Task: estimate the r2SCAN+rVV10 result for C<sub>4</sub>H<sub>8</sub>CuF<sub>2</sub>N<sub>2</sub>O<sub>2</sub> (P2<sub>1</sub>/c).
Answer: rms displacement of O along the a axis at 298 K 0.154 angstrom, b-axis RMS displacement of O at 298 K 0.142 angstrom, root-mean-square displacement of oxygen along the c axis at 298 K 0.125 angstrom, rms displacement of F along the a axis at 298 K 0.170 angstrom, b-axis RMS displacement of F at 298 K 0.132 angstrom and root-mean-square displacement of fluorine along the c axis at 298 K 0.148 angstrom

Task: estimate the r2SCAN meta-GGA result for α-Bi(SeO<sub>3</sub>)Cl.
Answer: rms displacement of Cl along the a axis at 298 K 0.131 angstrom, b-axis RMS displacement of Cl at 298 K 0.114 angstrom, root-mean-square displacement of chlorine along the c axis at 298 K 0.160 angstrom, rms displacement of O along the a axis at 298 K 0.143 angstrom, b-axis RMS displacement of O at 298 K 0.118 angstrom and root-mean-square displacement of oxygen along the c axis at 298 K 0.132 angstrom

Task: estimate the r2SCAN+rVV10 result for Ag2CdSnTe3S (Cm).
Answer: rms displacement of Ag along the a axis at 298 K 0.211 angstrom, b-axis RMS displacement of Ag at 298 K 0.196 angstrom, root-mean-square displacement of silver along the c axis at 298 K 0.213 angstrom, rms displacement of Cd along the a axis at 298 K 0.159 angstrom, b-axis RMS displacement of Cd at 298 K 0.154 angstrom and root-mean-square displacement of cadmium along the c axis at 298 K 0.173 angstrom

Q: What does r2SCAN+rVV10 give for CsBaPS4 (Pnma)?
A: The rms displacement of Cs along the a axis at 298 K is 0.187 angstrom, the b-axis RMS displacement of Cs at 298 K is 0.138 angstrom, the root-mean-square displacement of cesium along the c axis at 298 K is 0.163 angstrom, the rms displacement of Ba along the a axis at 298 K is 0.117 angstrom, the b-axis RMS displacement of Ba at 298 K is 0.132 angstrom and the root-mean-square displacement of barium along the c axis at 298 K is 0.114 angstrom.

Task: estimate the r2SCAN meta-GGA result for SrNiSn<sub>3</sub> (I4mm).
Answer: root-mean-square displacement of strontium along the c axis at 298 K 0.116 angstrom, u<sub>rms</sub>,⊥c(Sr, 298 K) 0.114 angstrom, root-mean-square displacement of nickel along the c axis at 298 K 0.092 angstrom, u<sub>rms</sub>,⊥c(Ni, 298 K) 0.098 angstrom, root-mean-square displacement of tin along the c axis at 298 K 0.097 angstrom and u<sub>rms</sub>,⊥c(Sn, 298 K) 0.099 angstrom

Task: estimate the r2SCAN+U result for BaDy<sub>2</sub>MnO<sub>5</sub> (Pnma).
Answer: rms displacement of Mn along the a axis at 298 K 0.073 angstrom, b-axis RMS displacement of Mn at 298 K 0.070 angstrom, root-mean-square displacement of manganese along the c axis at 298 K 0.066 angstrom, rms displacement of O along the a axis at 298 K 0.084 angstrom, b-axis RMS displacement of O at 298 K 0.087 angstrom and root-mean-square displacement of oxygen along the c axis at 298 K 0.089 angstrom

Q: What does r2SCAN meta-GGA give for Sr<sub>2</sub>Mn<sub>2</sub>O<sub>4</sub>Se (Pnma)?
A: The rms displacement of Sr along the a axis at 298 K is 0.099 angstrom, the b-axis RMS displacement of Sr at 298 K is 0.092 angstrom, the root-mean-square displacement of strontium along the c axis at 298 K is 0.095 angstrom, the rms displacement of Mn along the a axis at 298 K is 0.084 angstrom, the b-axis RMS displacement of Mn at 298 K is 0.075 angstrom and the root-mean-square displacement of manganese along the c axis at 298 K is 0.094 angstrom.

Task: estimate the r2SCAN meta-GGA result for CuBa$_2$TeO$_6$ (P$\bar{1}$).
Answer: rms displacement of Ba along the a axis at 298 K 0.083 angstrom, b-axis RMS displacement of Ba at 298 K 0.088 angstrom, root-mean-square displacement of barium along the c axis at 298 K 0.097 angstrom, rms displacement of Cu along the a axis at 298 K 0.073 angstrom, b-axis RMS displacement of Cu at 298 K 0.085 angstrom and root-mean-square displacement of copper along the c axis at 298 K 0.069 angstrom

Q: What does r2SCAN+U give for Fe<sub>2</sub>F<sub>5</sub>·2H<sub>2</sub>O (C2/c)?
A: The rms displacement of Fe along the a axis at 298 K is 0.086 angstrom, the b-axis RMS displacement of Fe at 298 K is 0.099 angstrom, the root-mean-square displacement of iron along the c axis at 298 K is 0.083 angstrom, the rms displacement of O along the a axis at 298 K is 0.185 angstrom, the b-axis RMS displacement of O at 298 K is 0.115 angstrom and the root-mean-square displacement of oxygen along the c axis at 298 K is 0.131 angstrom.

Q: What does r2SCAN meta-GGA give for Mn<sub>2</sub>GeS<sub>4</sub> (Pnma)?
A: The rms displacement of S along the a axis at 298 K is 0.099 angstrom, the b-axis RMS displacement of S at 298 K is 0.100 angstrom and the root-mean-square displacement of sulfur along the c axis at 298 K is 0.091 angstrom.

Task: estimate the r2SCAN meta-GGA result for Sr2AuF6 (Cmce).
Answer: rms displacement of F along the a axis at 298 K 0.120 angstrom, b-axis RMS displacement of F at 298 K 0.120 angstrom and root-mean-square displacement of fluorine along the c axis at 298 K 0.120 angstrom

Task: estimate the r2SCAN+U result for Ca<sub>2</sub>NiTe<sub>4</sub>O<sub>10</sub>Cl<sub>2</sub> (P-1).
Answer: rms displacement of O along the a axis at 298 K 0.101 angstrom, b-axis RMS displacement of O at 298 K 0.111 angstrom and root-mean-square displacement of oxygen along the c axis at 298 K 0.109 angstrom